DFT results

Au2SiS3 (Cc) by optB88-vdW => enthalpy of formation -0.3 eV/atom